Within optB88-vdW//r2SCAN+rVV10, the reaction MoCl5 → MoCl5* (between the inhibitors) at a full inhibitor layer of bis(dimethylamino)dimethylsilane (bound by SiMe2(NMe2)2 + H* → SiC4H12N* + C2H7N; 1.8 per nm²) on amorphous Al2O3 with 7.2 OH per nm² (1.11 nm² cell) (remark: not checked against measurements; one patch of a glass that a learned potential made; the slab has a lower form) is found to have a final-state energy with products adsorbed, relative to reactants at infinite separation of -1.77 eV. Within detailed balance with unit sticking on RPBE//rev-vdW-DF2, MoOI₂ adsorbed on the Mo(110) surface (remark: the same calculation in rev-vdW-DF2 missed its lab check on binding energies; some starts fell apart, so it may be short-lived) is found to have a log₁₀ of the desorption rate coefficient in s⁻¹ at 200 °C of -24.6, a log₁₀ of the desorption rate coefficient in s⁻¹ at 300 °C of -17.0 and a log₁₀ of the desorption rate coefficient in s⁻¹ at 400 °C of -11.7.